Ag16AsIn15S16Se16 (space group C2) by HSEsol → total magnetic moment per atom 0.00 Bohr magnetons per atom
GaYZr (space group I4/mmm) by r2SCAN (remark: the magnetic order is undecided) → total magnetic moment per atom 0.00 Bohr magnetons per atom
AsCdInTe (space group R3m) by r2SCAN → total magnetic moment per atom 0.00 Bohr magnetons per atom
RuS8Ta3 (space group Imm2) by r2SCAN → total magnetic moment per atom 0.00 Bohr magnetons per atom